Computed values

Within GGA-PBEsol, Cu on the Ru site in tetragonal CaRu2BGe2 in P4/mmm (1 in 8) is found to have a mean density of states in a window of roughly ±0.4 eV centred on E_F of 0.368 states/eV per atom.
A neutral Y vacancy in La2YPt2 in P4/mbm (30-atom cell) was studied in vdW-DF-cx, where its mean density of states in a window of roughly ±0.4 eV centred on E_F equals 0.910 states/eV per atom.
Rb2Cu2HfTe4 in C2/m was studied in r²SCAN, where its mean density of states in a window of roughly ±0.4 eV centred on E_F equals 0.113 states/eV per atom.
Within r2SCAN+SOC, a neutral missing Sc atom in tetragonal ScRh2Si in I4/mmm (32-atom cell) is found to have a mean density of states in a window of roughly ±0.4 eV centred on E_F of 0.324 states/eV per atom.
A neutral missing Cr atom in tetragonal CrPt5As in P4/mmm (28-atom cell) was studied in GGA-PBEsol, where its mean density of states in a window of roughly ±0.4 eV centred on E_F equals 0.751 states/eV per atom, its spin polarization near the Fermi level equals 56.02 %, its net spin magnetisation per cell equals 7.897 μB and its maximum site-projected spin moment equals 2.671 μB.
Within LDA, ZrMoSeTe3 in P3m1 is found to have a mean density of states in a window of roughly ±0.4 eV centred on E_F of 0.388 states/eV per atom.
Within r2SCAN+D3(BJ), Pd13In3 in Amm2 is found to have a mean density of states in a window of roughly ±0.4 eV centred on E_F of 0.755 states/eV per atom.
Within GGA-PBEsol, a neutral missing Al atom in rhombohedral Pt2Cu2Al in R-3m (35-atom cell) is found to have a mean density of states in a window of roughly ±0.4 eV centred on E_F of 0.571 states/eV per atom.
Within SCAN+rVV10, hexagonal Y5Ge3C in P63/mcm is found to have a mean density of states in a window of roughly ±0.4 eV centred on E_F of 0.490 states/eV per atom.
Within WC, neutral H in an interstitial position in orthorhombic Pt2B in Fddd (24-atom cell) is found to have a mean density of states in a window of roughly ±0.4 eV centred on E_F of 0.272 states/eV per atom.
Ag substituting for Ir in Mg3Y3Ir2Al in P31m (1 in 6) was studied in r²SCAN, where its mean density of states in a window of roughly ±0.4 eV centred on E_F equals 0.599 states/eV per atom.
A neutral Ge-on-Sc antisite in tetragonal La2Sc2Ge2N in I4/mmm (35-atom cell) was studied in HSE, where its mean density of states in a window of roughly ±0.4 eV centred on E_F equals 0.430 states/eV per atom.